crystal & space group & functional & ε$_{∞}$ used in AMSET \\
\hline
Bi$_{2}$TeS$_{2}$ & R$\bar{3}$m & perturbation theory (r2SCAN) & 15.5 \\